Calculated properties

Crystal & Space group & System & Theory & Result \\
\hline
TlMn3S6 & P-3m1 & (0001) surface & r²SCAN & surface formation energy 0.04 J m⁻² \\
CsAsCl$_4$ & P2$_1$/c, no. 14 & - & r²SCAN & average volume per atom 33.1 Å³/atom \\
La$_4$CoNi & P2$_1$/m, no. 11 & - & r²SCAN & ΔH$_f$ -0.08 eV atom⁻¹ \\
NbO(AsO$_4$) & P4/n, no. 85 & - & time-dependent r2SCAN & main EELS peak energy (TDDFT) 24.9 eV \\